Relaxed structures from a DFT study of the recoil ejection of SO from the surface of a monolayer of MoS2, then modified (added O: 8.6 per nm²)

They can include metastable forms, forms that only their symmetry keeps from distorting, and reference structures, such as a clean host or a free molecule. Many lattices were held, and may come from another functional. Learned potentials proposed many of the starting structures, and made any amorphous part.

A slab (16 Mo, 12 O and 32 S atoms, net moment 2 μB), relaxed in r2SCAN:
60
Lattice="12.6927 0 0 -6.3464 10.9922 0 0 0 21.9" pbc="T T F"
S -1.791 6.29 1.674
S 6.318 3.633 1.938
S 9.489 3.602 1.931
S 7.867 6.407 1.911
S 7.922 0.844 2.029
S 1.564 0.919 1.972
S 4.755 0.887 1.996
S 11.105 0.907 1.995
S 0.018 3.719 1.984
S 3.155 3.654 1.978
S 4.713 6.43 1.988
S -3.112 9.163 1.97
S 6.325 9.176 1.974
S 1.496 6.427 2.109
S 3.102 9.134 2.067
S -0.025 9.026 2.174
Mo -1.673 4.67 3.427
Mo -3.151 7.221 3.406
Mo 3.154 1.817 3.529
Mo 6.335 1.836 3.545
Mo 9.519 1.817 3.539
Mo -0.009 1.865 3.541
Mo 4.762 4.565 3.523
Mo 7.906 4.564 3.477
Mo 6.336 7.336 3.511
Mo -4.75 10.064 3.518
Mo 1.649 4.623 3.558
Mo 3.168 7.282 3.596
Mo -1.515 10.093 3.578
Mo 1.534 10.073 3.648
Mo 4.746 10.071 3.565
O -1.804 6.304 4.504
O 1.822 6.282 4.848
O -0.012 9.403 4.929
S 9.521 3.706 5.036
S -0.049 3.793 5.049
S 7.964 6.403 5.017
S -3.13 9.063 5.023
S 1.571 0.908 5.091
S 11.113 0.939 5.109
S 4.736 0.952 5.108
S 7.931 0.965 5.133
S 3.205 3.626 5.088
S 6.358 3.679 5.086
S 4.804 6.387 5.103
S 3.168 9.132 5.145
S 6.371 9.151 5.09
S 1.818 6.464 6.61
O 0.284 6.39 6.715
S -0.093 9.761 6.727
O -1.191 8.766 7.11
O 2.372 5.259 7.169
O 1.178 9.316 7.238
O 8.442 4.996 7.676
O -1.829 5.104 8.133
Mo -1.08 6.959 8.086
O -3.058 7.045 8.364
S 9.401 5.494 8.602
O -0.267 7.261 9.521
O 9.233 5.226 9.982
